First-principles data

We ran PBEsol on rescaled r2SCAN geometries on the Mn_Ir-H_i pair in Ir in Fm$\bar{3}$m, No. 225 (108 atoms in the defect-free supercell) (remark: not checked against measurements; only an order of magnitude, with no vibrational entropy) and found that its log10 of the equilibrium pairing constant (the pairs' concentration over the product of the lone atoms', all per host atom, in dilute solution at 100 °C) is 3.0 and its log10 of the equilibrium pairing constant (the pairs' concentration over the product of the lone atoms', all per host atom, in dilute solution at 400 °C) is 2.2. When the H-O pair (interstitial H and O off-centre on a vacant Ni site) in NiAl in Pm-3m (CsCl type structure, 108-site supercell) is calculated with RPBE on rescaled r2SCAN geometries (remark: not checked against measurements; the lone H has another site of nearly the same energy; may include binding to the vacancy beside O; only an order of magnitude, with no vibrational entropy), the log10 of the equilibrium pairing constant (the pairs' concentration over the product of the lone atoms', all per host atom, in dilute solution at 100 °C) is 4.6 and the log10 of the equilibrium pairing constant (the pairs' concentration over the product of the lone atoms', all per host atom, in dilute solution at 400 °C) is 2.6.